{"compound": "PbCdTe2", "space_group": "No. 160", "method": "DFT (LDA)", "average volume per atom [Å³/atom]": 38.3}